{"compound": "Cd0.125Mg0.875S/ZnSe on GaAs(001)", "method": "HSE06+SOC", "CBO (ZnSe − Cd₀.₁₂₅Mg₀.₈₇₅S) [eV]": -0.324, "VBO (Cd₀.₁₂₅Mg₀.₈₇₅S − ZnSe) [eV]": -1.408, "calculated band gap of Cd₀.₁₂₅Mg₀.₈₇₅S [eV]": 4.050, "calculated band gap of ZnSe [eV]": 2.318}